Simulation summary

diamond cubic elemental silicon [Fd-3m], Te–vacancy pair (V_{Si}–Te_{Si}), charge +1, spin 1/2, about Cs symmetry, nucleus: Si with 3 Si at 2.34 Å, with the most spin
functional: HSE06
spin-up minus spin-down electron count in the atom's Voronoi cell: 0.535 electrons
atomic s spin population ρs (PAW sphere): 0.035 electrons
PAW-sphere p spin population of the atom: 0.178 electrons
d contribution to the site's PAW-sphere spin magnetisation: -0.001 electrons